Simulation summary

crystal & symmetry & case & method & remark & result \\
\hline
PbSnSr$_2$Si & Pm & ε$_{biax}$ = +2.4% in the (010) plane & r2SCAN & without LO-TO splitting & highest phonon wavenumber at q = 0 (without LO–TO splitting) 269 cm-1 \\
Ru5Rh3 & Amm2 & - & PBEsol & - & ΔE$_f$ 0.01 eV atom⁻¹ \\
O1-NiO2 & P-3m1 & - & r2SCAN+D3(BJ) & - & average volume per atom 9.7 Å³ per atom \\
α-HfBaP$_2$O$_8$ & - & [001] axis strained uniaxially by +1.5% & PBEsol & - & E$_{strained}$ − E$_{unstrained}$ 0.922 meV/atom; uniaxial stress (+ tensile, − compressive) 1.334 GPa \\